Relaxed structures from a DFT study of P on C's site at the C core of the 30° Shockley partial in SiC (F-43m)

They can include metastable forms and reference structures, such as a clean host or a free molecule. Learned potentials proposed many of the starting structures, and made any amorphous part.

The defect in the dipole's cell (C287PSi288, net moment 0.9 μB), relaxed in r2SCAN:
576
Lattice="16.4965 -15.1155 0.7512 15.6266 15.1155 -0.6638 0 0 12.3218" pbc="T T T"
C 9.608 7.236 -0.275
Si 20.34 5.342 -0.168
C 20.321 7.222 -0.172
Si 11.405 7.859 -0.191
Si 22.091 7.85 -0.229
C 11.423 9.751 -0.17
C 16.857 2.197 -0.058
Si 13.286 2.832 -0.095
Si 18.619 2.829 -0.082
C 13.228 4.716 -0.146
C 18.573 4.713 -0.126
Si 15.008 5.339 -0.125
C 14.987 7.226 -0.134
Si 16.765 7.848 -0.129
C 16.768 9.736 -0.104
Si 13.217 10.372 -0.108
Si 18.542 10.355 -0.122
C 18.563 12.245 -0.068
Si 11.705 0.308 0.024
C 13.265 12.263 -0.037
Si 15.06 12.898 -0.017
C 10.006 -0.355 0.083
Si 10.002 -2.255 0.226
Si 20.633 -2.187 0.178
C 22.52 -5.331 0.316
C 8.275 -3.011 0.343
C 24.321 -2.759 0.332
Si 8.26 -4.84 0.355
Si 24.313 -4.679 0.386
C 6.461 -5.397 0.454
Si 4.697 -2.248 0.552
Si 26.146 -2.173 0.652
C 4.723 -0.335 0.65
Si 3.022 0.32 0.735
C 31.676 -0.321 0.845
Si 29.921 0.318 0.897
C 3.23 2.212 0.915
C 26.302 -0.285 0.954
Si 5.044 2.849 0.968
Si 26.522 2.893 1.137
C 5.095 4.729 1.055
P 7.359 -0.448 1.2
C 26.546 4.764 1.17
Si 6.906 5.329 1.187
Si 8.709 7.878 1.24
C 8.821 2.198 1.326
C 24.751 2.347 1.256
C 10.538 4.728 1.326
Si 22.995 5.383 1.287
C 22.984 7.252 1.296
Si 21.272 2.843 1.4
Si 10.603 2.853 1.383
C 15.904 4.71 1.424
C 21.236 4.727 1.364
Si 12.327 5.348 1.379
Si 17.678 5.334 1.415
C 12.308 7.234 1.363
C 17.654 7.218 1.406
Si 19.426 7.836 1.379
Si 14.095 7.855 1.404
C 14.104 9.745 1.431
C 19.416 9.715 1.402
Si 15.888 10.368 1.448
C 23.087 -0.309 1.489
Si 19.603 0.319 1.549
C 14.186 2.197 1.47
C 19.517 2.204 1.463
Si 15.958 2.825 1.471
C 15.928 12.26 1.51
Si 17.71 12.893 1.5
C 12.537 -0.324 1.617
C 17.848 -0.318 1.581
Si 14.295 0.31 1.581
Si 9.253 0.381 1.608
Si 24.726 0.528 1.592
C 14.399 -12.902 1.694
Si 16.18 -12.269 1.674
C 16.23 -10.381 1.733
Si 18.015 -9.75 1.744
Si 16.223 -4.718 1.739
C 16.176 -2.834 1.688
Si 12.622 -2.211 1.706
Si 17.946 -2.203 1.683
Si 12.691 -9.737 1.781
C 12.692 -7.857 1.798
C 18.032 -7.862 1.766
Si 14.467 -7.231 1.767
Si 19.819 -7.233 1.801
C 14.448 -5.347 1.754
C 19.811 -5.344 1.781
Si 10.895 -4.74 1.816
Si 21.598 -4.71 1.828
C 10.859 -2.853 1.778
C 21.557 -2.822 1.762
Si 23.333 -2.159 1.784
C 23.416 -7.881 1.917
Si 9.139 -7.257 1.896
C 9.127 -5.385 1.908
Si 7.348 -2.509 1.893
C 25.219 -5.328 1.963
Si 5.556 -4.802 2.015
Si 27.024 -4.725 2.11
C 5.557 -2.932 2.052
C 27.064 -2.832 2.187
Si 5.592 0.385 2.212
Si 28.879 -2.216 2.263
C 2.18 -0.324 2.28
Si 0.429 0.317 2.328
C 29.026 -0.322 2.416
Si 27.293 0.324 2.504
C 5.951 2.206 2.526
C 27.377 2.224 2.646
Si 25.662 5.382 2.732
Si 7.819 2.76 2.791
Si 23.89 2.945 2.825
C 7.81 4.671 2.765
C 23.877 4.798 2.816
Si 9.609 5.331 2.84
C 9.607 7.234 2.807
C 22.164 2.224 2.94
C 13.223 4.711 2.936
Si 20.342 5.344 2.913
C 14.987 7.225 2.947
C 20.323 7.226 2.908
Si 11.403 7.859 2.89
Si 22.094 7.855 2.855
C 11.419 9.754 2.912
Si 22.223 0.332 3.04
C 11.494 2.188 2.967
C 16.859 2.198 3.022
Si 13.279 2.825 2.991
Si 18.621 2.83 2.998
C 18.575 4.714 2.954
Si 15.005 5.337 2.957
Si 16.766 7.849 2.952
C 16.772 9.739 2.977
Si 13.213 10.372 2.974
Si 18.549 10.36 2.961
C 13.256 12.264 3.047
C 18.588 12.255 3.013
C 15.198 -0.321 3.127
C 20.487 -0.31 3.116
Si 16.95 0.312 3.108
Si 15.05 12.897 3.066
C 17.054 -12.903 3.204
Si 18.846 -12.268 3.217
C 13.515 -2.841 3.246
C 18.856 -2.832 3.248
Si 15.277 -2.205 3.216
C 9.848 -0.345 3.245
Si 11.638 0.306 3.154
Si 13.526 -12.265 3.254
C 13.567 -10.376 3.305
C 18.903 -10.381 3.285
Si 20.697 -9.751 3.34
Si 15.345 -9.747 3.283
C 15.355 -7.861 3.303
Si 17.136 -7.232 3.303
C 11.788 -5.359 3.342
C 17.122 -5.347 3.288
Si 13.557 -4.723 3.295
Si 18.902 -4.717 3.304
Si 9.965 -2.228 3.317
Si 20.629 -2.193 3.263
C 10.034 -7.869 3.411
C 20.72 -7.86 3.355
Si 11.805 -7.237 3.351
Si 22.515 -7.233 3.43
C 22.522 -5.327 3.396
C 24.33 -2.749 3.409
C 6.456 -5.385 3.539
Si 8.231 -4.774 3.47
Si 24.316 -4.675 3.465
C 8.202 -2.856 3.483
Si 4.745 -2.254 3.638
Si 26.176 -2.185 3.73
C 4.883 -0.35 3.759
Si 3.096 0.311 3.833
C 31.648 -0.322 3.932
C 26.418 -0.318 4.046
Si 29.899 0.318 3.988
Si 24.772 0.526 3.956
C 3.245 2.204 3.997
Si 5.051 2.843 4.071
C 5.097 4.727 4.139
Si 26.536 2.9 4.222
C 24.781 2.341 4.342
C 26.552 4.769 4.251
Si 6.905 5.328 4.268
Si 8.708 7.877 4.32
C 8.75 2.127 4.416
C 10.517 4.694 4.408
C 21.234 4.728 4.445
Si 22.993 5.386 4.375
C 12.301 7.223 4.443
C 22.984 7.252 4.378
C 14.189 2.195 4.549
C 19.513 2.205 4.544
Si 10.56 2.799 4.472
Si 21.268 2.844 4.483
C 15.906 4.711 4.504
Si 12.313 5.33 4.46
Si 17.679 5.336 4.495
C 17.657 7.222 4.487
Si 14.091 7.849 4.484
Si 19.431 7.844 4.461
C 14.103 9.74 4.51
C 19.426 9.727 4.485
Si 15.887 10.366 4.527
C 23.197 -0.273 4.595
Si 14.303 0.309 4.65
Si 19.592 0.319 4.639
Si 15.959 2.825 4.551
C 15.927 12.258 4.586
Si 17.709 12.892 4.576
C 12.555 -0.331 4.679
C 17.841 -0.318 4.666
C 14.391 -12.902 4.776
Si 16.174 -12.268 4.756
C 16.228 -10.379 4.814
Si 18.013 -9.747 4.826
C 18.032 -7.859 4.847
Si 14.468 -7.23 4.849
C 14.449 -5.348 4.837
Si 16.223 -4.719 4.822
C 10.864 -2.862 4.839
C 16.175 -2.835 4.771
C 21.574 -2.808 4.842
Si 12.623 -2.217 4.778
Si 17.944 -2.203 4.766
Si 8.939 0.266 4.829
Si 12.694 -9.735 4.862
C 12.694 -7.855 4.881
Si 19.82 -7.23 4.883
C 19.815 -5.339 4.862
Si 10.899 -4.744 4.887
Si 21.604 -4.702 4.909
Si 23.362 -2.141 4.872
C 23.415 -7.881 4.997
Si 9.141 -7.262 4.963
C 9.135 -5.398 4.966
C 25.217 -5.328 5.044
Si 5.57 -4.775 5.105
Si 7.334 -2.303 5.113
Si 27.021 -4.726 5.196
C 5.573 -2.902 5.154
C 27.058 -2.833 5.281
C 2.177 -0.325 5.338
Si 28.872 -2.21 5.352
Si 0.43 0.318 5.392
Si 5.71 0.3 5.386
C 29.001 -0.315 5.519
Si 27.246 0.336 5.604
C 5.949 2.184 5.608
C 7.335 -0.489 5.67
C 27.376 2.229 5.733
C 7.806 4.675 5.845
Si 25.658 5.382 5.813
Si 7.796 2.766 5.872
Si 23.895 2.904 5.894
C 23.882 4.776 5.891
Si 9.604 5.326 5.92
C 9.607 7.231 5.886
Si 22.092 7.856 5.934
C 11.501 2.184 6.042
C 22.161 2.225 6.015
C 13.224 4.711 6.015
C 18.574 4.714 6.035
Si 15.004 5.337 6.037
Si 20.341 5.344 5.993
C 14.986 7.224 6.027
C 20.322 7.225 5.989
Si 16.765 7.849 6.032
Si 11.403 7.855 5.97
C 11.421 9.749 5.991
Si 18.545 10.359 6.04
Si 22.257 0.343 6.102
C 16.857 2.197 6.104
Si 13.276 2.826 6.067
Si 18.619 2.83 6.079
C 16.769 9.736 6.057
Si 13.215 10.37 6.053
C 18.564 12.247 6.093
C 13.263 12.261 6.125
Si 15.058 12.897 6.145
C 15.186 -0.321 6.212
C 20.505 -0.304 6.18
Si 11.675 0.3 6.204
Si 16.944 0.311 6.191
C 17.054 -12.903 6.281
Si 13.524 -12.265 6.338
Si 18.847 -12.268 6.296
C 13.508 -2.839 6.329
C 18.859 -2.83 6.327
Si 15.272 -2.205 6.298
Si 20.633 -2.187 6.339
C 9.978 -0.366 6.274
C 13.567 -10.377 6.387
C 18.903 -10.38 6.363
Si 20.697 -9.754 6.423
Si 15.345 -9.747 6.365
C 15.356 -7.861 6.385
C 20.719 -7.862 6.437
Si 11.802 -7.234 6.433
Si 17.136 -7.231 6.384
C 11.782 -5.355 6.425
C 17.124 -5.346 6.369
Si 13.553 -4.722 6.377
Si 18.904 -4.715 6.384
Si 9.994 -2.254 6.39
C 10.028 -7.86 6.494
Si 22.514 -7.235 6.511
C 22.519 -5.33 6.477
Si 8.255 -4.821 6.531
Si 24.313 -4.679 6.547
C 8.276 -2.998 6.524
C 24.321 -2.759 6.493
C 6.463 -5.392 6.617
Si 4.699 -2.234 6.715
Si 26.146 -2.173 6.813
C 4.726 -0.337 6.826
Si 3.036 0.322 6.912
C 31.669 -0.322 7.009
C 26.301 -0.286 7.115
Si 29.918 0.318 7.06
C 3.231 2.212 7.08
Si 5.053 2.827 7.142
C 5.096 4.718 7.222
Si 26.522 2.892 7.298
C 26.547 4.762 7.331
Si 6.904 5.324 7.349
C 7.366 -0.501 7.427
C 24.752 2.347 7.417
Si 22.995 5.385 7.448
Si 8.708 7.875 7.4
C 8.785 2.146 7.475
Si 10.571 2.812 7.543
C 10.525 4.703 7.486
C 21.237 4.728 7.525
Si 12.316 5.334 7.539
C 12.303 7.226 7.524
C 22.985 7.254 7.457
Si 19.432 7.847 7.54
C 14.184 2.195 7.63
C 19.518 2.205 7.624
Si 15.956 2.824 7.631
Si 21.272 2.844 7.561
C 15.904 4.711 7.585
Si 17.679 5.337 7.575
C 17.657 7.223 7.567
Si 14.091 7.85 7.565
C 14.103 9.742 7.592
C 19.429 9.73 7.561
Si 15.888 10.367 7.608
C 17.851 -0.318 7.743
C 23.087 -0.31 7.651
Si 9.005 0.271 7.724
Si 14.29 0.309 7.741
Si 19.604 0.319 7.71
C 15.927 12.259 7.671
Si 17.71 12.893 7.659
Si 16.178 -12.269 7.837
C 16.178 -2.835 7.85
Si 17.947 -2.203 7.845
C 12.534 -0.327 7.776
Si 24.725 0.528 7.753
C 14.397 -12.902 7.856
C 16.229 -10.38 7.895
Si 12.691 -9.738 7.942
Si 18.014 -9.749 7.907
C 18.031 -7.861 7.928
Si 14.468 -7.231 7.929
C 14.45 -5.349 7.916
C 19.811 -5.344 7.943
Si 16.224 -4.719 7.901
C 10.861 -2.856 7.939
C 21.557 -2.822 7.924
Si 12.619 -2.212 7.866
Si 23.333 -2.159 7.945
C 12.693 -7.858 7.96
Si 19.818 -7.232 7.964
Si 10.895 -4.739 7.977
Si 21.598 -4.71 7.989
Si 7.359 -2.307 8
C 23.414 -7.883 8.079
Si 9.14 -7.255 8.057
C 9.13 -5.386 8.068
C 25.218 -5.329 8.124
Si 5.575 -4.766 8.171
C 5.587 -2.892 8.202
Si 27.023 -4.726 8.271
C 27.063 -2.833 8.348
Si 5.788 0.277 8.277
Si 28.878 -2.216 8.424
C 2.173 -0.326 8.438
Si 0.428 0.317 8.488
C 29.024 -0.322 8.578
Si 27.291 0.323 8.666
C 5.986 2.154 8.671
C 27.376 2.224 8.808
Si 7.817 2.753 8.936
C 7.813 4.668 8.924
Si 25.662 5.381 8.893
Si 23.89 2.946 8.986
C 23.878 4.799 8.976
Si 9.608 5.325 8.998
C 9.608 7.231 8.967
Si 22.094 7.863 9.013
C 11.488 2.186 9.124
C 22.164 2.224 9.101
Si 13.272 2.822 9.148
C 13.222 4.709 9.096
C 18.575 4.716 9.114
Si 15.004 5.336 9.117
Si 20.343 5.347 9.072
C 14.987 7.225 9.107
C 20.324 7.23 9.068
Si 16.767 7.85 9.112
Si 11.402 7.857 9.05
C 16.775 9.74 9.137
C 11.419 9.752 9.072
Si 13.213 10.372 9.134
Si 18.553 10.364 9.118
Si 22.223 0.332 9.201
C 16.859 2.198 9.182
Si 18.621 2.831 9.158
C 13.256 12.264 9.208
C 18.593 12.257 9.17
Si 15.05 12.897 9.226
C 15.2 -0.321 9.284
C 20.488 -0.31 9.278
Si 11.602 0.305 9.284
Si 16.951 0.312 9.268
C 17.054 -12.903 9.365
Si 13.525 -12.265 9.415
Si 18.848 -12.269 9.377
C 18.903 -10.381 9.447
Si 15.344 -9.747 9.444
C 13.516 -2.842 9.406
C 18.856 -2.831 9.409
Si 15.278 -2.205 9.376
Si 20.629 -2.193 9.424
C 9.809 -0.345 9.359
C 13.566 -10.376 9.467
Si 20.698 -9.756 9.501
C 15.355 -7.861 9.465
C 20.72 -7.862 9.517
Si 11.805 -7.237 9.511
Si 17.135 -7.231 9.465
C 11.79 -5.359 9.502
C 17.122 -5.346 9.45
Si 13.557 -4.723 9.456
Si 18.902 -4.716 9.465
Si 9.954 -2.223 9.469
C 10.035 -7.871 9.57
Si 22.515 -7.234 9.591
C 22.521 -5.328 9.557
Si 8.224 -4.75 9.607
Si 24.316 -4.675 9.626
C 8.189 -2.834 9.601
C 24.33 -2.749 9.57
C 6.457 -5.375 9.696
Si 4.754 -2.244 9.783
Si 26.175 -2.185 9.891
C 4.909 -0.348 9.863
Si 3.12 0.308 9.961
C 31.646 -0.323 10.092
Si 29.898 0.318 10.149
Si 24.772 0.526 10.117
C 26.417 -0.318 10.208
C 3.255 2.201 10.152
Si 5.069 2.821 10.207
C 5.103 4.714 10.293
Si 26.536 2.9 10.384
C 26.551 4.769 10.413
Si 6.907 5.325 10.424
C 24.781 2.341 10.503
Si 22.993 5.386 10.534
C 22.984 7.254 10.536
Si 8.708 7.877 10.479
C 8.761 2.137 10.572
Si 10.567 2.807 10.628
Si 21.268 2.844 10.644
C 10.521 4.699 10.569
C 21.234 4.728 10.605
Si 12.316 5.333 10.62
C 12.302 7.225 10.603
C 17.657 7.222 10.648
Si 19.431 7.845 10.62
Si 14.092 7.85 10.644
C 19.426 9.727 10.645
C 14.189 2.197 10.707
C 19.513 2.205 10.704
Si 15.959 2.825 10.71
C 15.906 4.712 10.664
Si 17.68 5.337 10.655
C 14.104 9.741 10.671
Si 15.888 10.367 10.686
C 15.93 12.258 10.746
Si 17.713 12.893 10.73
C 12.55 -0.327 10.816
C 17.84 -0.318 10.827
C 23.197 -0.273 10.756
Si 14.3 0.31 10.8
Si 19.591 0.319 10.8
C 14.391 -12.902 10.937
Si 16.174 -12.268 10.916
C 16.175 -2.834 10.932
Si 12.621 -2.214 10.932
Si 17.943 -2.203 10.927
Si 8.966 0.281 10.933
C 16.227 -10.379 10.975
Si 12.694 -9.734 11.024
Si 18.013 -9.747 10.986
C 12.694 -7.855 11.043
C 18.032 -7.859 11.008
Si 14.468 -7.23 11.01
Si 19.82 -7.23 11.042
C 14.449 -5.347 10.998
C 19.815 -5.339 11.022
Si 10.896 -4.742 11.043
Si 16.223 -4.718 10.983
C 10.86 -2.858 10.995
C 21.574 -2.808 11.003
Si 23.362 -2.141 11.033
Si 9.14 -7.26 11.116
C 9.132 -5.394 11.109
Si 21.604 -4.702 11.069
C 23.416 -7.883 11.157
C 25.217 -5.328 11.204
Si 7.339 -2.328 11.223
Si 5.569 -4.776 11.262
C 5.574 -2.9 11.311
Si 27.022 -4.726 11.357
C 27.058 -2.833 11.442
Si 28.872 -2.21 11.512
C 2.186 -0.325 11.48
Si 0.435 0.317 11.544
Si 5.684 0.309 11.48
C 7.338 -0.481 11.651
C 29.001 -0.315 11.68
Si 27.246 0.336 11.765
C 5.956 2.181 11.769
C 27.376 2.229 11.894
Si 7.809 2.777 12.024
C 7.81 4.68 12.006
Si 25.657 5.384 11.973
Si 23.895 2.904 12.055
C 23.881 4.777 12.051
Si 9.61 5.335 12.079
C 11.511 2.195 12.203
C 22.161 2.225 12.176
C 20.504 -0.304 12.341
Si 22.257 0.343 12.263
C 17.057 -12.904 12.438
Si 18.851 -12.27 12.448
C 15.181 -0.319 12.369
Si 16.941 0.312 12.35
Si 13.524 -12.265 12.499
C 13.567 -10.376 12.548
C 18.905 -10.382 12.521
Si 15.345 -9.747 12.525
C 15.356 -7.861 12.546
Si 17.136 -7.231 12.545
C 17.124 -5.346 12.53
Si 13.551 -4.72 12.536
Si 18.903 -4.715 12.545
C 13.505 -2.836 12.487
C 18.859 -2.83 12.487
Si 15.271 -2.204 12.458
Si 20.699 -9.755 12.574
C 20.72 -7.863 12.594
Si 11.8 -7.233 12.593
C 11.779 -5.352 12.584
C 10.025 -7.857 12.652
Si 22.515 -7.236 12.67
